Computed values

PBEsol on HSE06 geometries gives a substitutional As impurity at the N site paired with a substitutional Mn impurity at the Ga site in wurtzite GaN in P6₃mc (charge -1, spin 5/2, about C3v symmetry, nucleus: Ga with 4 N at 1.90 to 1.96 Å, 3.23 Å from the atom with the most spin, mean of 6 alike) a quadrupole coupling eQVzz/h of ⁶⁹Ga of -14.5 MHz and a net spin on the atom (in its Voronoi cell) of 0.014 electrons. PBEsol on HSE06 geometries predicts that a substitutional Ca impurity at the Ga site paired with a substitutional In impurity at the Ga site in β-Ga₂O₃ in C2/m (charge +1, spin 1, on the Ga site with 6 O at a mean 2.00 Å and the Ga site with 6 O at a mean 2.00 Å, about C1 symmetry, nucleus: Ga with 4 O at 1.80 to 1.90 Å, 3.88 Å from the atom with the most spin) has a quadrupole coupling eQVzz/h of ⁶⁹Ga of 26.4 MHz and a net spin on the atom (in its Voronoi cell) of -0.003 electrons.